crystal & symmetry & system & method & remark & result \\
\hline
Ga$_{4}$V$_{8}$BC$_{3}$ & R3m, No. 160 & biaxial ε$_{∥}$ = +1.6%, (0001) plane & r²SCAN & - & ε$_{⊥}$ (normal to the (0001) plane) -1.080 % \\
Al$_{2}$BeP$_{2}$ & P6$_{3}$/mmc, No. 194 & - & GGA-PBEsol & - & volume 17 Å³/atom \\
LaYSbAs & R3m & - & HISS & - & calculated bandgap energy 0.0 eV \\
CrMn$_{2}$Se$_{4}$ & P$\bar{4}$2m, No. 111 & at the lattice parameters of Cu$_{2}$CrSe$_{4}$ & LDA & doubtful & N(E) within ~0.2 eV of E$_{F}$ 0.818 states/eV per atom; near-E$_{F}$ spin polarization 4.58 %; largest on-site spin moment 2.239 μB \\